ZnO:Ti (P63mc, [Ti] = 2.6×10²¹ cm⁻³, 6.25% of Zn sites), neutral dopant array, unrelaxed cell (undoped r2SCAN lattice), site symmetry m, SOC off; TASK on r2SCAN geometries (remark: the same calculation in HSE06 missed its lab check; another form is close in energy, and other methods may prefer it); theoretical shift in band-gap energy when the undoped host is given as many electrons, balanced by a uniform positive background charge -0.145 eV; optical gap widening in a charged cell of the undoped host with as many extra electrons and a uniform positive background 1.833 eV; optical effective mass of the undoped host with the same number of electrons added in a jellium background 0.556 m0; unscreened plasma frequency of the undoped host with the same number of electrons in a jellium background 2.56 eV
Al-site-doped AlP (F-43m) with 3.8×10²⁰ Be atoms per cm³ (1.56% of that sublattice), regularly spaced neutral dopants, constrained to the pristine r2SCAN cell, no SO coupling; TASK on r2SCAN geometries (remark: the same calculation in HSE06 missed its lab check); theoretical shift in band-gap energy when the undoped host is given as many holes, balanced by a uniform negative background charge 0.015 eV; optical mass m_opt with the acceptors replaced by host atoms and jellium at the same hole count 0.620 m0; unscreened free-carrier plasma energy of the dopant-free host under p-type jellium doping to the same carrier concentration 0.920 eV
Al-site-doped AlP (F-43m) with 3.8×10²⁰ Sn atoms per cm³ (1.56% of that sublattice), regularly spaced neutral dopants, constrained to the pristine r2SCAN cell, no SO coupling; LAK on r2SCAN geometries (remark: the same calculation in HSE06 missed its lab check); theoretical shift in band-gap energy when the undoped host is given as many electrons, balanced by a uniform positive background charge -0.001 eV; optical effective mass of the undoped host with the same number of electrons added in a jellium background 0.419 m0; unscreened plasma frequency of the undoped host with the same number of electrons in a jellium background 1.12 eV
tungsten-doped Zn2SnO4 (P4122) (W on 3.12% of Zn sites, 7.7 × 10²⁰ W atoms per cm³), periodically repeated neutral dopants, site with 6 O neighbors and point symmetry 2, r2SCAN lattice constants of the pristine host, no SOC; r2SCAN (remark: the same calculation in HSE06 missed its lab check); theoretical shift in band-gap energy when the undoped host is given as many electrons, balanced by a uniform positive background charge -0.010 eV; optical gap widening in a charged cell of the undoped host with as many extra electrons and a uniform positive background 0.955 eV; optical effective mass of the undoped host with the same number of electrons added in a jellium background 0.398 m0; unscreened plasma frequency of the undoped host with the same number of electrons in a jellium background 1.63 eV
Zn2SnO4 (P4122) with Cl on 1.56% of the O sites (7.7×10²⁰ cm⁻³), periodic array of neutral dopants, site beside 3 Zn and 1 Sn, at the undoped r2SCAN lattice, no spin-orbit coupling; r2SCAN (remark: the same calculation in HSE06 missed its lab check); theoretical shift in band-gap energy when the undoped host is given as many electrons, balanced by a uniform positive background charge -0.010 eV; optical gap widening in a charged cell of the undoped host with as many extra electrons and a uniform positive background 0.955 eV; optical effective mass of the undoped host with the same number of electrons added in a jellium background 0.398 m0; unscreened plasma frequency of the undoped host with the same number of electrons in a jellium background 1.63 eV
F-43m GaSb with [Be_Ga] = 1.1×10²¹ cm⁻³ (6.25% of Ga sites), without spin-orbit coupling, r2SCAN+rVV10 cell size and shape kept as before doping, periodically spaced neutral dopants; TASK on r2SCAN geometries (remark: the same calculation in HSE06 missed its lab check); theoretical shift in band-gap energy when the undoped host is given as many holes, balanced by a uniform negative background charge 0.002 eV; upward shift of the absorption onset energy (pristine host, same hole density, uniform neutralising background) 0.732 eV; optical mass m_opt with the acceptors replaced by host atoms and jellium at the same hole count 0.336 m0; unscreened free-carrier plasma energy of the dopant-free host under p-type jellium doping to the same carrier concentration 2.12 eV
2H-MoSe2 (P63/mmc) with Sb on 2.08% of the Se sites (6.7×10²⁰ cm⁻³), bulk layered crystal, periodic array of neutral dopants, at the undoped r2SCAN+rVV10 lattice, no spin-orbit coupling; TASK on r2SCAN+rVV10 geometries (remark: the same calculation in HSE06 missed its lab check); theoretical shift in band-gap energy when the undoped host is given as many holes, balanced by a uniform negative background charge 0.006 eV
wurtzite CdSe (P63mc) with In on 1.39% of the Cd sites (2.4×10²⁰ cm⁻³), periodic array of neutral dopants, at the undoped r2SCAN+rVV10 lattice, no spin-orbit coupling; LAK on r2SCAN geometries (remark: the same calculation in HSE06 missed its lab check); theoretical shift in band-gap energy when the undoped host is given as many electrons, balanced by a uniform positive background charge -0.001 eV; optical gap widening in a charged cell of the undoped host with as many extra electrons and a uniform positive background 0.828 eV; optical effective mass of the undoped host with the same number of electrons added in a jellium background 0.269 m0; unscreened plasma frequency of the undoped host with the same number of electrons in a jellium background 1.12 eV
Zn2SnO4 (P4122) with H on 3.12% of the O sites (1.5×10²¹ cm⁻³), periodic array of neutral dopants, site beside 3 Zn and 1 Sn, at the undoped r2SCAN lattice, site symmetry 1, no spin-orbit coupling; TASK on r2SCAN geometries (remark: the same calculation in HSE06 missed its lab check); theoretical shift in band-gap energy when the undoped host is given as many electrons, balanced by a uniform positive background charge -0.055 eV; optical gap widening in a charged cell of the undoped host with as many extra electrons and a uniform positive background 1.244 eV; optical effective mass of the undoped host with the same number of electrons added in a jellium background 0.481 m0; unscreened plasma frequency of the undoped host with the same number of electrons in a jellium background 2.10 eV
InSb (F-43m) with Cd on 1.56% of the In sites (2.3×10²⁰ cm⁻³), periodic array of neutral dopants, at the undoped r2SCAN+rVV10 lattice, no spin-orbit coupling; TASK on r2SCAN geometries (remark: the same calculation in HSE06 missed its lab check); theoretical shift in band-gap energy when the undoped host is given as many holes, balanced by a uniform negative background charge 0.002 eV; upward shift of the absorption onset energy (pristine host, same hole density, uniform neutralising background) 0.272 eV; optical mass m_opt with the acceptors replaced by host atoms and jellium at the same hole count 0.353 m0; unscreened free-carrier plasma energy of the dopant-free host under p-type jellium doping to the same carrier concentration 0.938 eV
F-43m GaSb with [Ge_Ga] = 1.1×10²¹ cm⁻³ (6.25% of Ga sites), without spin-orbit coupling, r2SCAN+rVV10 cell size and shape kept as before doping, periodically spaced neutral dopants; r2SCAN (remark: the same calculation in HSE06 missed its lab check); theoretical shift in band-gap energy when the undoped host is given as many electrons, balanced by a uniform positive background charge 0.000 eV
Zn-site-doped InGaZnO4 (R3m, Ta/(Ta + Zn) = 6.25 at.%, N_Ta = 7.7×10²⁰ cm⁻³), crystalline, Ga and Zn in distinct layers, ordered neutral dopants, lattice constants fixed at pristine r2SCAN values, dopant site symmetry m, SOC neglected; r2SCAN (remark: the same calculation in HSE06 missed its lab check); theoretical shift in band-gap energy when the undoped host is given as many electrons, balanced by a uniform positive background charge 0.001 eV; optical gap widening in a charged cell of the undoped host with as many extra electrons and a uniform positive background 1.764 eV; optical effective mass of the undoped host with the same number of electrons added in a jellium background 0.604 m0; unscreened plasma frequency of the undoped host with the same number of electrons in a jellium background 2.29 eV
InGaZnO4 (R3m) with Ta on 11.1% of the Zn sites (1.4×10²¹ cm⁻³), crystal with Ga and Zn in separate layers, periodic array of neutral dopants, at the undoped r2SCAN lattice, site symmetry m, no spin-orbit coupling; TASK on r2SCAN geometries (remark: the same calculation in HSE06 missed its lab check; another form is close in energy, and other methods may prefer it); theoretical shift in band-gap energy when the undoped host is given as many electrons, balanced by a uniform positive background charge -0.052 eV; optical gap widening in a charged cell of the undoped host with as many extra electrons and a uniform positive background 1.766 eV; optical effective mass of the undoped host with the same number of electrons added in a jellium background 0.623 m0; unscreened plasma frequency of the undoped host with the same number of electrons in a jellium background 2.46 eV
In-site-doped InAs (F-43m) with 2.8×10²⁰ Ca atoms per cm³ (1.56% of that sublattice), without spin-orbit coupling, r2SCAN+rVV10 cell size and shape kept as before doping, periodically spaced neutral dopants; LAK on r2SCAN geometries (remark: the same calculation in HSE06 missed its lab check); theoretical shift in band-gap energy when the undoped host is given as many holes, balanced by a uniform negative background charge 0.002 eV; upward shift of the absorption onset energy (pristine host, same hole density, uniform neutralising background) 0.242 eV; optical mass m_opt with the acceptors replaced by host atoms and jellium at the same hole count 0.484 m0; unscreened free-carrier plasma energy of the dopant-free host under p-type jellium doping to the same carrier concentration 0.890 eV
In-site-doped InP (F-43m) with 6.1×10²⁰ Ca atoms per cm³ (3.12% of that sublattice), without spin-orbit coupling, r2SCAN+rVV10 cell size and shape kept as before doping, periodically spaced neutral dopants; TASK on r2SCAN geometries (remark: the same calculation in HSE06 missed its lab check); theoretical shift in band-gap energy when the undoped host is given as many holes, balanced by a uniform negative background charge 0.015 eV; upward shift of the absorption onset energy (pristine host, same hole density, uniform neutralising background) 0.343 eV; optical mass m_opt with the acceptors replaced by host atoms and jellium at the same hole count 0.500 m0; unscreened free-carrier plasma energy of the dopant-free host under p-type jellium doping to the same carrier concentration 1.30 eV
MgZnO2 (Pmc2₁) with 6.25% Sb substitution for Zn (1.3×10²¹ cm⁻³), ordered alloy, periodic neutral dopants, undoped r2SCAN lattice, site symmetry m, no SOC; r2SCAN (remark: the same calculation in HSE06 missed its lab check; another form is close in energy, and other methods may prefer it); theoretical shift in band-gap energy when the undoped host is given as many electrons, balanced by a uniform positive background charge -0.030 eV; optical gap widening in a charged cell of the undoped host with as many extra electrons and a uniform positive background 1.085 eV; optical effective mass of the undoped host with the same number of electrons added in a jellium background 0.505 m0; unscreened plasma frequency of the undoped host with the same number of electrons in a jellium background 1.90 eV
Si-doped InAlP2 (P-4m2, 6.25% of In sites substituted, 6.8×10²⁰ cm⁻³), neutral dopants arranged periodically in an ordered alloy, fixed undoped r2SCAN cell, without spin-orbit interaction; r2SCAN (remark: the same calculation in HSE06 missed its lab check); theoretical shift in band-gap energy when the undoped host is given as many electrons, balanced by a uniform positive background charge -0.010 eV
F-43m ZnSe with [Cl_Se] = 1.4×10²¹ cm⁻³ (6.25% of Se sites), regularly spaced neutral dopants, constrained to the pristine r2SCAN cell, no SO coupling; LAK on r2SCAN geometries (remark: the same calculation in HSE06 missed its lab check); theoretical shift in band-gap energy when the undoped host is given as many electrons, balanced by a uniform positive background charge -0.012 eV
cubic BN (F-43m) with Sn on 6.25% of the B sites (5.3×10²¹ cm⁻³), periodic array of neutral dopants, at the undoped r2SCAN lattice, no spin-orbit coupling; HSE06 on r2SCAN geometries (remark: this method missed its lab check); theoretical shift in band-gap energy when the undoped host is given as many electrons, balanced by a uniform positive background charge -0.188 eV; optical effective mass of the undoped host with the same number of electrons added in a jellium background 0.452 m0; unscreened plasma frequency of the undoped host with the same number of electrons in a jellium background 4.03 eV
GaN:Hf (P63mc, [Hf] = 2.7×10²¹ cm⁻³, 6.25% of Ga sites), regularly spaced neutral dopants, constrained to the pristine r2SCAN cell, no SO coupling; LAK on r2SCAN geometries (remark: the same calculation in HSE06 missed its lab check); theoretical shift in band-gap energy when the undoped host is given as many electrons, balanced by a uniform positive background charge -0.051 eV; optical gap widening in a charged cell of the undoped host with as many extra electrons and a uniform positive background 2.135 eV; optical effective mass of the undoped host with the same number of electrons added in a jellium background 0.625 m0; unscreened plasma frequency of the undoped host with the same number of electrons in a jellium background 2.46 eV
B-doped Si3Ge (P-4m2, 1.04% of Si sites substituted, 3.8×10²⁰ cm⁻³), ordered alloy, neutral dopants repeated periodically, site with 4 Si neighbors, r2SCAN lattice constants of the undoped host, site symmetry -42m, SOC neglected; LAK on r2SCAN geometries (remark: the same calculation in HSE06 missed its lab check; another form is close in energy, and other methods may prefer it); theoretical shift in band-gap energy when the undoped host is given as many holes, balanced by a uniform negative background charge 0.007 eV; optical mass m_opt with the acceptors replaced by host atoms and jellium at the same hole count 0.340 m0; unscreened free-carrier plasma energy of the dopant-free host under p-type jellium doping to the same carrier concentration 1.24 eV
MoS2 (2H polytype, P63/mmc) containing 5.8×10²⁰ As atoms per cm³ on 1.56% of its S lattice sites, bulk layered compound, periodic impurities in the neutral charge state, lattice vectors from r2SCAN+rVV10 before doping, SOC off; LAK on r2SCAN+rVV10 geometries (remark: the same calculation in HSE06 missed its lab check); theoretical shift in band-gap energy when the undoped host is given as many holes, balanced by a uniform negative background charge 0.003 eV; optical mass m_opt with the acceptors replaced by host atoms and jellium at the same hole count 0.838 m0; unscreened free-carrier plasma energy of the dopant-free host under p-type jellium doping to the same carrier concentration 0.974 eV
As-site-doped BAs (F-43m) with 5.7×10²⁰ Si atoms per cm³ (1.56% of that sublattice), regularly spaced neutral dopants, constrained to the pristine r2SCAN cell, no SO coupling; HSE06 on r2SCAN geometries (remark: this method missed its lab check); theoretical shift in band-gap energy when the undoped host is given as many holes, balanced by a uniform negative background charge -0.012 eV; optical mass m_opt with the acceptors replaced by host atoms and jellium at the same hole count 0.331 m0; unscreened free-carrier plasma energy of the dopant-free host under p-type jellium doping to the same carrier concentration 1.54 eV
O-site-doped InGaZnO4 (R3m, F/(F + O) = 1 at.%, N_F = 4.9×10²⁰ cm⁻³), Ga and Zn in different layers, q = 0 dopant with periodic images, nearest neighbors 1 Ga and 3 Zn, r2SCAN lattice of the undoped host, site point group 3m, no SOC; TASK on r2SCAN geometries (remark: the same calculation in HSE06 missed its lab check; another form is close in energy, and other methods may prefer it); theoretical shift in band-gap energy when the undoped host is given as many electrons, balanced by a uniform positive background charge -0.011 eV; optical gap widening in a charged cell of the undoped host with as many extra electrons and a uniform positive background 0.714 eV; optical effective mass of the undoped host with the same number of electrons added in a jellium background 0.367 m0; unscreened plasma frequency of the undoped host with the same number of electrons in a jellium background 1.36 eV